Calculations on ordered Cs$_{1.5}$Rb$_{0.5}$PdTe$_2$ (space group C2, #5) with PET-OMat-S (machine-learned potential) yield a transverse speed of sound in a polycrystal of 1.225 km/s and an elastic Debye temperature of 120.8 K.